Simulation summary

Crystal & Symmetry & Case & Functional & Remark & Result \\
\hline
gaseous InMe2(O2CH) & - & name: (formato)dimethylindium & ωB97M-V//ωB97X-D3(BJ) & not checked against measurements & vertical ionization energy 9.90 eV; adiabatic ionization energy 8.87 eV; adiabatic electron affinity (the anion is rearranged) 0.34 eV; anion vertical detachment energy (the anion is rearranged) 1.84 eV \\
monoclinic gallium sesquioxide & - & S–vacancy defect pair (S$_{\mathrm{O}}$–V$_{\mathrm{O}}$), in the lowest-energy configuration along its migration path & DFT (PBEsol) & not checked against measurements & lowest principal value of the elastic dipole (positive if it expands the crystal) (charge +2, Fermi level at the valence band top) 9.8 eV; middle principal value of the elastic dipole (positive if it expands the crystal) (charge +2, Fermi level at the valence band top) 16.4 eV; highest principal value of the elastic dipole (positive if it expands the crystal) (charge +2, Fermi level at the valence band top) 23.1 eV \\
B at the Σ17 (530)/[001] STGB of body-centered cubic Mo & - & one segregated atom for every 0.87 nm² of boundary & r2SCAN meta-GGA & not checked against measurements & free-surface segregation energy from an interstitial site in bulk Mo (negative if bound) (solute at its most stable site on either fracture surface) -3.06 eV \\
Mg and Ti co-doped wurtzite GaN (16.7% and 16.7% of cation sites, respectively) & - & (0001)-oriented film at -2% biaxial strain, single Ga$_{32}$Mg$_8$Ti$_8$N$_{48}$ special quasirandom structure & DFT (PBEsol) & not checked against measurements & electromechanical coupling kt² 1.4 % \\
free-standing (011) slab of monoclinic (P21/c) HfO$_2$ with 8 cation layers & - & 3 H$_2$O(ads) per side per cell, cell area 37 Å² & r2SCAN+rVV10 & not checked against measurements & energy relative to the bulk monoclinic (P21/c) phase and free H2O at 0 K -53.2 meV per cation \\
amorphous SiO$_2$ surface with a free OH density of 1.4 nm⁻² & - & one impact of a neutral 25 eV Ar atom, incident along the normal, aimed at a point 0.1 Å from the highest Si atom, on a line that passes 1.28 Å from O at the top and 1.96 Å from H 0.1 Å above the top, slab at 0 K, at the moment of the greatest force on the projectile & r2SCAN meta-GGA & not checked against measurements; one trajectory, not a mean; a learned potential made the glass & potential energy (relative to the slab at rest and the projectile far away) 11.99 eV \\
cubic ordered In$_{0.75}$Al$_{0.25}$As & P-43m & Ta incorporated on the In sublattice, chemically ordered alloy, elemental reservoirs (Δμ$_i$ = 0 for all species) & HSE06 hybrid DFT & a hybrid suits this metal reservoir poorly; not checked against measurements & formation energy with Fermi level in mid gap 1.63 eV; most stable charge with Fermi level in mid gap 1 e; formation energy with Fermi level at valence band top (charge +2) 0.79 eV; formation energy with Fermi level at valence band top (charge +1) 1.11 eV; formation energy with Fermi level at valence band top (charge 0) 1.96 eV \\
Al self-diffusion along the Σ11 (113)[1-10] symmetric tilt grain boundary in fcc Al & - & - & RPBE & the same calculation in r2SCAN missed its lab check; may depend on the cell's width & migration barrier of the Al self-interstitial (along [1-10]) 0.09 eV \\
initially bare a-Al$_2$O$_3$ with 14.4 HF adsorbed per nm² & - & 1.11 nm² supercell & r2SCAN+rVV10 & a rebuilt layer, which a real surface needn't reach; one patch of a glass that a learned potential made; the slab may be too thin & mean Bader charge before the modification (surface O bonded to 1 H of the added atoms) -1.71 e; mean Bader charge after the modification (surface O bonded to 1 H of the added atoms) -1.50 e; mean length of the intact back bonds to Al before the modification (surface O bonded to 1 H of the added atoms) 1.767 Å; mean length of the intact back bonds to Al after the modification (surface O bonded to 1 H of the added atoms) 1.853 Å \\
non-crystalline In–Ga–Zn oxide with [In]:[Ga]:[Zn] = 2:1:2 & - & O atom (neighbours Ga at 1.80 Å (which has 4 O), Zn at 1.91 Å (4 O), Zn at 1.94 Å (4 O); 3.54 Å from the defect) at an O vacancy (charge +2; the missing O was bonded to 1 In and 3 Zn; nearest metals Zn at 1.8 Å, Zn at 2.7 Å, In at 3.1 Å, Zn at 3.5 Å and Ga at 3.6 Å) & r2SCAN meta-GGA & such values missed their lab check; a learned potential made the glass; includes a lasting rearrangement of the glass; the sign means little, as η is near 1 & quadrupole coupling C_Q of ¹⁷O -4.61 MHz; field-gradient asymmetry η 0.96 \\
gold impurity at the CSL Σ5 (310)[001] symmetric tilt boundary in fcc copper & - & X_Cu substitutional at the GB, distance to GB plane 2.1 Å, one X atom per 0.81 nm² & r2SCAN meta-GGA & this method missed its lab check & segregation energy from a substitutional site in bulk Cu (negative if bound) -0.19 eV \\
Zr-doped β-Ga$_2$O$_3$ (C2/m, 2.5% of Ga sites substituted, 9.5×10²⁰ cm⁻³) & - & dopants: neutral and periodic, site neighbors: 6 O, lattice: undoped r2SCAN, SOC: off & HSE06 on r2SCAN geometries & this method missed its lab check & rise of the absorption edge (undoped host with as many electrons in rigid bands) 1.058 eV; optical effective mass (undoped host with as many electrons in rigid bands) 0.413 m_e; unscreened plasma energy (undoped host with as many electrons in rigid bands) 1.78 eV \\